triclinic IrN2O7 in P1, triclinic
functional: r2SCAN+rVV10
energy of formation: -0.4 eV/atom

rhombohedral V3CrGe4 in R3, rhombohedral
functional: r²SCAN
energy of formation: -0.2 eV/atom

rhombohedral RhTi4N3 in R-3m, rhombohedral
functional: r²SCAN
energy of formation: -1.6 eV/atom

orthorhombic trisilicon tetranitride in Pmn21, orthorhombic
functional: r²SCAN
energy of formation: -1.2 eV/atom
experiment: Si3N4 (β, P63): formation enthalpy -852 kJ/mol

monoclinic SrLaAl in P21/m, monoclinic
functional: r²SCAN
energy of formation: -0.3 eV/atom

tetragonal SrZrNSF in P4/nmm, tetragonal
functional: r²SCAN
energy of formation: -2.7 eV/atom

Ca4SnBi4 in P-43n
functional: r²SCAN
energy of formation: -0.8 eV/atom

monoclinic Sr2AlSbO5 in P21, monoclinic
functional: r²SCAN
energy of formation: -2.7 eV/atom